Calculated properties

crystal; space group; functional; result
TlTcS2O8; R-3; r2SCAN; in-plane (ab) electron effective mass 6.6 m₀
Ra4Mo3O10; Immm; r2SCAN+U; E_form -2.55 eV per atom
AlCoPt2; I4/mmm; r2SCAN; "average volume of platinum atoms by Bader partitioning 19.8 Å^3; average volume of cobalt atoms by Bader partitioning 10.6 Å^3; average volume of aluminum atoms by Bader partitioning 5.0 Å^3"
aluminium selenide; Cc; r2SCAN; "hole eff. mass (11° from c) 0.60 m₀; hole effective mass at 11° from the normal to the bc plane 3.7 m₀; effective mass of holes in the b direction 5.1 m₀"
Ag2Pd9Sc; P4/mmm; r2SCAN; "optical dielectric constant (real part, 633 nm) -8.3; ε″(633 nm) 18"
Zn17Ho2; R-3m; r2SCAN; "imaginary dielectric function ε2 (interband only) at 3 eV 23; imaginary dielectric function ε2 (interband only) at 5 eV 5.4"
ZnCuLa2; Fm-3m; r2SCAN; "R(450 nm) 56 %; R(550 nm) 57 %; R(633 nm) 55 %; R(650 nm) 54 %"
Bi2GdO4At; P4/mmm; r2SCAN shifted to the HSE06 gap; "refractive index in the long-wavelength limit 2.57; optical dielectric constant 6.61; refractive index at 589 nm 2.84; optical birefringence (λ → ∞) 0.145; double refraction for 589 nm light 0.278; photon energy hν at the 1 per micron onset of direct absorption 1.83 eV"
C12H10O4S2; P-1; r2SCAN+rVV10; "me* at 8° from b 1.8 m₀; electron effective mass me* at 6° from c 6.2 m₀; me* at 6° from the (100) plane normal 9.4 m₀"
VNa6Br6Cl2; Fm-3m; r2SCAN+U+rVV10; "mean-field transition temperature TMF 0.66 K; ΘCW -2.0 K; bandwidth of spin-wave excitations 0.23 meV"
AlCrSe3; Cmc21; r2SCAN+rVV10; Cr atomic magnetic moment μ(Cr) 2.93 μB
Zn2RuPa; P2_1/m; r2SCAN; "distance between the nearest protactinium and ruthenium atoms 2.36 Å; Zn–Zn nearest-neighbor distance 2.58 Å"
Sn6V6Nb; P6/mmm; r2SCAN; "average Bader charge of Nb 0.78 e; average Bader charge of V 0.57 e; average Bader charge of Sn -0.70 e"
GdTl2LiCl6; P-1; r2SCAN+rVV10; mean atomic volume 26.4 Å^3/atom
ZnPd2Y7; P4/mbm; r2SCAN; "yttrium 4d density of states at the Fermi energy per eV per yttrium atom 1.32; palladium 4d density of states at the Fermi energy per eV per palladium atom 0.13; zinc 3d density of states at the Fermi energy per eV per zinc atom 0.023"
BiScV2O8; P-3m1; r2SCAN shifted to the HSE06 gap; "refractive index in the long-wavelength limit 2.10; optical dielectric constant 4.43; refractive index at 589 nm 2.18; optical birefringence (λ → ∞) 0.096; double refraction for 589 nm light 0.084; Abbe number 21"
TlSe-type InGaTe2; I4/mcm; r2SCAN+rVV10; "imaginary dielectric function ε2 (interband only) at 0.5 eV 0.08; imaginary dielectric function ε2 (interband only) at 0.75 eV 0.34; imaginary dielectric function ε2 (interband only) at 1 eV 1.3; imaginary dielectric function ε2 (interband only) at 1.25 eV 2.6; imaginary dielectric function ε2 (interband only) at 1.5 eV 4.2; imaginary dielectric function ε2 (interband only) at 2 eV 9.6"
Au2NiAl; P4/mmm; r2SCAN; N(EF) with SOC 0.46 per eV per atom
Al2Ir2CoCrV2; P-4m2; r2SCAN; total magnetic moment per atom 0.12 μ_B/atom
Pt2Pd3La; P6/mmm; r2SCAN; "average volume of lanthanum atoms by Bader partitioning 20.7 Å^3; average volume of palladium atoms by Bader partitioning 17.5 Å^3; average volume of platinum atoms by Bader partitioning 19.1 Å^3"
CaLiSi2; Pnma; r2SCAN; "elastic stiffness C11 71.9 GPa; elastic stiffness C12 21.1 GPa; elastic stiffness C13 29.2 GPa; elastic stiffness C22 166 GPa; elastic stiffness C23 23.8 GPa; elastic stiffness C33 89.8 GPa"
antiperovskite Ni3MgC; -; r2SCAN; "average Bader charge of Mg 1.60 e; average Bader charge of Ni -0.16 e; average Bader charge of C -1.13 e"
TlMnScTe3; Cmcm; r2SCAN+rVV10; E_form -0.90 eV per atom
In3Mg5K2; I4/mmm; r2SCAN; "bare conduction-electron plasma energy Ep 4.04 eV; lowest principal unscreened plasma frequency 0.96 eV; ħω of the lowest plasmon 9.79 eV; plasmonic quality factor −ε1/ε2 at 633 nm 0.36; absorptance averaged over the solar spectrum in the opaque limit 33 %; VLT (10 nm film) 20 %"
C24H26N4; P-1; r2SCAN+rVV10; "me* (DOS) 11 m₀; effective density of states for electrons at room temperature 9.4e+20 cm^-3; gap to the next-higher conduction band 0.77 eV; hole effective mass 28 m₀; DOS effective mass m*_DOS (holes) 16 m₀; effective density of states at the valence band edge at room temperature 1.6e+21 cm^-3"
GaMn3; P4mm; r2SCAN; "optical dielectric constant (real part, 633 nm) -1.5; ε″(633 nm) 21"
NpYLiS4; Imma; r2SCAN+rVV10; "principal component of the electric field gradient at the lithium site -0.026 ×10²¹ V/m²; EFG asymmetry parameter η at the Li site 0.60; absolute value of the nuclear quadrupole coupling constant of lithium 0.025 MHz; highest ν_NQR(Li) 0.013 MHz; principal component of the electric field gradient at the yttrium site 1.62 ×10²¹ V/m²; EFG asymmetry parameter η at the Y site 0.60"
OsCs2O2F4; I4/mmm; r2SCAN; E(VB) − E(VB−1) 2.22 eV
Ag2CuPd2; C2/c; r2SCAN; "absorption cross section per particle volume (C_abs/V) for a small sphere immersed in water, 400 to 700 nm 20 μm²/μm³; absorption cross section per particle volume (C_abs/V) for a small sphere immersed in water, 700 to 1350 nm 5.9 μm²/μm³"
HgBaK2Cl6; R3; r2SCAN+rVV10 shifted to the HSE06 gap; "photon energy hν at the 1 per micron onset of direct absorption 4.58 eV; computed onset–gap separation (E_onset − E_gap) 0.23 eV; photon energy hν at the 10 per micron onset of direct absorption 4.76 eV; 589 nm absorption coefficient due to k-conserving transitions 0.00 per μm; theoretical maximum power conversion efficiency of a 0.5 μm thick solar cell from direct absorption 0.0 %"
Zn2Ti3; I4/mmm; r2SCAN; "imaginary dielectric function ε2 (interband only) at 0.5 eV 45; imaginary dielectric function ε2 (interband only) at 0.75 eV 34; imaginary dielectric function ε2 (interband only) at 1 eV 37; imaginary dielectric function ε2 (interband only) at 1.25 eV 34; imaginary dielectric function ε2 (interband only) at 1.5 eV 29; imaginary dielectric function ε2 (interband only) at 2 eV 22"
Al2MnCuBa2F14; C2/c; r2SCAN+U shifted to the HSE06 gap; "photon energy hν at the 1 per micron onset of direct absorption 4.75 eV; computed onset–gap separation (E_onset − E_gap) 0.49 eV; photon energy hν at the 10 per micron onset of direct absorption 4.86 eV; 589 nm absorption coefficient due to k-conserving transitions 0.00 per μm; theoretical maximum power conversion efficiency of a 0.5 μm thick solar cell from direct absorption 0.0 %"